With rVV10, we obtain for trigonal ZrSn3S7Te [P3m1] (remark: without LO-TO splitting) a top optical phonon of 324 cm⁻¹.